Relaxed structures from a DFT study of Ta substituting for Al at the coincidence interface of NiAl(110) with Ru(0001)

They can include metastable forms and reference structures, such as a clean host or a free molecule. Learned potentials proposed many of the starting structures, and made any amorphous part.

A slab (Al55Ni56Ru60Ta), relaxed in r2SCAN with the first 31 atoms held:
172
Lattice="0 8.0993 0 -11.4542 -4.0497 0 0 0 33.82" pbc="T T F"
Ru -9.828 -2.691 12.832
Ru -7.493 -1.33 12.831
Ru -9.79 0.003 12.825
Ru -7.493 1.337 12.831
Ru -2.93 1.274 12.824
Ru -9.828 2.698 12.832
Ru -0.677 2.729 12.812
Ru -5.188 2.769 12.822
Ru -7.566 4.053 12.847
Ru -5.188 5.337 12.822
Ru -0.677 5.376 12.812
Ru -2.93 6.832 12.824
Ru -5.289 0.003 12.898
Ru -0.582 0.003 12.871
Ru -2.924 4.053 12.949
Al -11.429 -2.158 15.034
Al -8.602 -2.04 15.035
Al -5.777 -1.868 15.041
Al -5.777 1.874 15.041
Al -8.602 2.047 15.035
Al -11.429 2.165 15.034
Al -2.874 2.255 15.046
Al -2.874 5.851 15.046
Ni -7.287 0.003 15.085
Ni -4.118 0.003 15.106
Ni -1.669 0.003 15.1
Ni -9.928 4.053 15.083
Ni -4.55 4.053 15.07
Ni -1.196 4.053 15.053
Ni -7.091 4.053 15.24
Ni -10.062 0.003 15.262
Ta -2.109 5.404 4.667
Ru -1.348 3.98 6.408
Ru -3.748 5.411 6.409
Ru -1.344 6.821 6.417
Ru -8.243 -2.7 6.511
Ru -10.534 -1.348 6.517
Ru -5.965 -1.348 6.511
Ru -8.258 0.009 6.507
Ru -3.68 0.024 6.494
Ru -10.524 1.352 6.483
Ru -5.959 1.355 6.511
Ru -1.385 1.353 6.52
Ru -8.26 2.702 6.508
Ru -3.677 2.681 6.491
Ru -5.966 4.047 6.515
Ru -10.53 4.057 6.508
Ru -9.785 -2.693 8.583
Ru -7.506 -1.344 8.589
Ru -9.799 0.005 8.562
Ru -5.218 -0.003 8.567
Ru -0.622 0.02 8.642
Ru -7.506 1.353 8.587
Ru -2.918 1.354 8.567
Ru -9.802 2.7 8.572
Ru -5.212 2.71 8.579
Ru -0.623 2.684 8.637
Ru -7.506 4.047 8.569
Ru -2.929 4.057 8.6
Ru -5.234 5.397 8.645
Ru -0.633 5.403 8.595
Ru -2.923 6.75 8.593
Ru -8.266 -2.701 10.734
Ru -5.97 -1.341 10.736
Ru -8.266 0.004 10.728
Ru -3.708 0.003 10.693
Ru -10.561 1.344 10.74
Ru -5.964 1.354 10.721
Ru -8.271 2.706 10.73
Ru -3.674 2.701 10.737
Ru -5.997 4.047 10.748
Ru -10.535 4.05 10.71
Ru -1.403 4.053 10.678
Ru -3.674 5.403 10.734
Ru -1.392 6.758 10.736
Ru -10.552 -1.335 10.75
Ru -1.398 1.344 10.754
Ni -10.041 -2.043 17.092
Ni -7.159 -2.002 17.099
Al -8.601 0.003 17.136
Al -5.716 0.003 17.073
Al -0.039 0.004 17.057
Ni -7.16 2.008 17.094
Ni -4.3 2.037 17.062
Ni -1.449 2.039 17.06
Ni -10.041 2.053 17.097
Al -8.59 4.054 17.119
Al -2.874 4.053 17.075
Ni -4.3 6.068 17.066
Ni -1.449 6.068 17.064
Al -2.88 0.003 17.158
Al -5.721 4.053 17.171
Al -0.026 4.054 17.157
Al -8.6 -2.021 19.129
Al -5.727 -2.019 19.133
Ni -10.04 0.003 19.141
Ni -7.154 0.005 19.113
Ni -4.309 0.003 19.133
Ni -1.44 0.002 19.124
Al -8.603 2.029 19.129
Al -5.727 2.026 19.127
Al -2.874 2.03 19.12
Al -0.021 2.025 19.122
Ni -10.047 4.055 19.101
Ni -7.167 4.053 19.143
Ni -4.287 4.055 19.138
Ni -1.459 4.056 19.134
Al -2.874 6.078 19.127
Al -0.021 6.082 19.128
Ni -10.039 -2.018 21.145
Al -8.597 0.004 21.149
Ni -7.165 2.032 21.148
Al -8.609 4.053 21.146
Ni -7.164 -2.024 21.158
Al -5.734 0.003 21.156
Al -2.873 0.003 21.154
Al -0.014 0.002 21.151
Ni -10.041 2.025 21.156
Ni -4.298 2.029 21.157
Ni -1.448 2.027 21.155
Al -5.729 4.055 21.159
Al -2.872 4.055 21.165
Al -0.02 4.054 21.157
Ni -4.299 6.079 21.175
Ni -1.446 6.08 21.171
Al -8.605 -2.021 23.162
Al -5.722 -2.021 23.192
Ni -10.038 0.007 23.185
Ni -7.165 0 23.182
Ni -4.293 0 23.198
Ni -1.454 0 23.196
Al -8.599 2.028 23.162
Al -5.736 2.029 23.162
Al -2.873 2.028 23.182
Al -0.012 2.028 23.162
Ni -10.037 4.05 23.179
Ni -7.168 4.056 23.182
Ni -4.291 4.057 23.202
Ni -1.455 4.057 23.203
Al -2.873 6.079 23.207
Al -0.026 6.078 23.191
Ni -10.036 -2.02 25.173
Ni -7.18 -2.022 25.169
Al -8.601 0.004 25.194
Al -5.745 0.003 25.19
Al -0.003 0.003 25.188
Ni -10.023 2.028 25.17
Ni -7.167 2.029 25.172
Ni -4.313 2.029 25.158
Ni -1.435 2.029 25.16
Al -8.602 4.053 25.193
Al -5.746 4.054 25.189
Al -0.003 4.054 25.192
Ni -4.29 6.078 25.242
Ni -1.457 6.079 25.241
Al -2.873 -0.006 25.259
Al -2.874 4.064 25.266
Ni -10.018 0.005 27.114
Ni -7.185 0.003 27.112
Ni -4.404 0.035 27.104
Ni -1.34 0.036 27.103
Ni -4.411 4.021 27.105
Ni -1.341 4.022 27.107
Ni -10.02 4.053 27.111
Ni -7.182 4.054 27.112
Al -11.451 -2.02 27.309
Al -8.605 -2.021 27.296
Al -5.759 -2.021 27.288
Al -11.444 2.029 27.289
Al -8.598 2.029 27.296
Al -5.751 2.027 27.308
Al -2.874 2.029 27.259
